DFT results

Q: What does MACE-MPA-0 (machine-learned potential) give for CdMgS2O8 (space group Amm2)?
A: The Debye temperature ΘD from the average sound velocity is 406.6 K.

Task: estimate the DFT (LDA) result for GeSi3 (space group C2/m).
Answer: a-axis lattice constant 12.79 Å, lattice parameter b 3.863 Å and length of lattice vector c 6.683 Å

Q: What does DFT (PBEsol) give for BPS2O2 (space group C2)?
A: The V/N is 14.9 Å^3/atom.

Task: estimate the WC result for the (110) ScYN2 surface (space group P4/mmm) (t_film = 21.3 Å).
Answer: work function 2.97 eV

Task: estimate the DFT (r2SCAN) result for TiZrO4 (space group P21/c) (remark: doubtful: it includes the strain energy of another functional's geometry).
Answer: ΔEf -3.51 eV/atom
In experiments on TiZrO4 (Pbcn), the formation enthalpy is -2024.1 kJ/mol (298 K).

Task: estimate the PET-OMat-S (machine-learned potential) result for the (100) manganese aluminum boride MAB phase surface (space group Cmmm) (t_film = 7.2 Å).
Answer: surface energy per unit area 3.01 J m-2

Task: estimate the DFT (r2SCAN) result for substitutional Ca on the Sc site in half-Heusler PtScSb (1/16 substitution).
Answer: a-axis lattice constant 6.369 Å, mean distance between the dopant and its 4 nearest neighbours 2.885 Å and ΔV_atom/V_atom 0.775 %

Task: estimate the revPBE result for Bi2Pt3S2 (space group I213).
Answer: density of states N(E) averaged over approximately EF ± 0.4 eV 0.245 states/eV per atom

Q: What does LAK give for a 2D slab of ZrHf4Se10 (space group C2/m) (thickness of 2 layers)?
A: The electron affinity χ is 4.93 eV.

Task: estimate the DFT (PBEsol) result for a (100) surface slab of AlIn6 (about 12 Å thick, with cadmium in place of the outermost indium).
Answer: work function 3.67 eV

Q: What does DFT (PBEsol) give for substitutional Cl on the Te site in Pb2STe (space group R-3m) (1/7 substitution)?
A: The calculated width of the largest electronic gap close to EF is 0.428 eV and the calculated HOMO-LUMO gap is 0.000 eV.

Task: estimate the DFT (PBEsol) result for Ga substituting for Pt (site 1 of 2) in Fe4CoPt2Ni (space group Amm2) (25% Ga).
Answer: density of states N(E) averaged over approximately EF ± 0.4 eV 1.034 states/eV per atom, spin polarization near the Fermi level -24.60 %, M_tot per cell 24.33 μ_B and largest single-site spin moment (m_max) 2.485 μ_B

Q: What does DFT (PBE) give for the (10-10) surface of delafossite CuRhO2 (space group R-3m) (4.4 Å film)?
A: The work function is 5.54 eV.

Task: estimate the PET-MAD-S 1.6 (machine-learned potential) result for VGe2Sb (space group R3m).
Answer: K0 55 GPa

Task: estimate the DFT (PBEsol) result for the (110) B20 AlPt surface (space group P213) (t_film = 3.4 Å).
Answer: mean nearest-neighbor separation 2.451 Å, z_max − z_min of the slab's atomic positions 2.921 Å and shortest interatomic distance d_min 2.409 Å

Q: What does DFT (PBE) give for a (001) slab of YTaO4 (yttrium tantalate) (space group P21) (t_film = 5.4 Å)?
A: The VBM depth below vacuum is 3.57 eV.

Task: estimate the DFT (PBE) result for the (11-20) Pb5S2Se2Te surface (space group R-3m) (t_film = 4.3 Å).
Answer: electron affinity χ 3.22 eV

Q: What does DFT (LDA) give for the (110) surface of Mo2CoNi (space group Pmmm) (6.5 Å film)?
A: The density of states N(E) averaged over approximately EF ± 0.2 eV is 1.262 states/eV per atom.

Q: What does DFT (PBE) give for NbTaP4 (space group Cm)?
A: The K0 is 159 GPa.

Task: estimate the DFT (PBE) result for a neutral P vacancy defect (next to 3 Al and 1 Ga) in Al6GaBP8 (space group P-42m) (32-site supercell) (remark: doubtful).
Answer: M_tot per cell 0.465 μ_B and largest single-site spin moment (m_max) 0.089 μ_B

Task: estimate the AM05 result for Ge3STe2 (space group Cm).
Answer: directional harmonic mean hole mass ⟨1/mh*⟩⁻¹ 0.070 mₑ

Task: estimate the DFT (PBE) result for AgLiO (space group P-42m).
Answer: a-axis lattice constant 4.479 Å and length of lattice vector c 8.972 Å

Task: estimate the DFT (PBE) result for substitutional Ti on the Hf site in NbTaHfC3 (space group P3m1) (1/4 substitution).
Answer: substitution energy 0.35 eV

Q: What does DFT (PBEsol) give for B1 sodium fluoride?
A: The a-axis lattice constant is 4.628 Å, the crystal density is 2.813 g/cm³, the mean nearest-neighbor separation is 2.314 Å and the mean interatomic distance between fluorine and its 6 nearest neighbouring atoms is 2.314 Å.
Experiment gives it a = 4.634 Å (villiaumite, rock salt, 298 K, X-ray diffraction) and a density of 2785 kg/m³ (rock salt).

Task: estimate the DFT (PBE) result for substitutional Mn on the Zn site in schafarzikite-type zinc antimonite (1/4 substitution).
Answer: substitution energy 0.03 eV

Task: estimate the DFT (PBEsol) result for neutral Si on the Pd site in PdRuSi4 (space group R-3m) (24-site supercell).
Answer: average outward displacement of the defect's nearest neighbors 0.050 Å and maximum host-atom displacement 0.066 Å

Task: estimate the vdW-DF-cx result for NiCoHfSi2 (space group I-4m2) (remark: doubtful).
Answer: V/N 13.3 Å^3/atom

Q: What does HSE06+D3(BJ) give for Si3GeO8 (space group P-4m2) (remark: doubtful: it includes the strain energy of another functional's geometry)?
A: The mixing energy relative to SiO2 and GeO2 in the Fd-3m structure is 8.221 meV/atom.

Task: estimate the DFT (LDA) result for Sn substituting for Mg (site 2 of 7) in BaMg14Ga (space group Amm2) (7.14% Sn).
Answer: density of states N(E) averaged over approximately EF ± 0.4 eV 0.469 states/eV per atom

Q: What does HSE06@PBE give for a neutral Se vacancy defect (site 2 of 3) in Mg4Se3Te (space group P3m1) (32-site supercell)?
A: The calculated width of the largest electronic gap close to EF is 1.857 eV and the calculated HOMO-LUMO gap is 1.857 eV.

Task: estimate the BLYP result for Zr2Hf2C3N (space group R-3m).
Answer: density of states N(E) averaged over approximately EF ± 0.4 eV 0.161 states/eV per atom

Q: What does MACE-MPA-0 (machine-learned potential) give for a neutral Se-on-S antisite (site 2 of 3) in Cd6S3Se2Te (space group P3m1) (36-atom cell, from the pure elements)?
A: The formation enthalpy is -0.07 eV.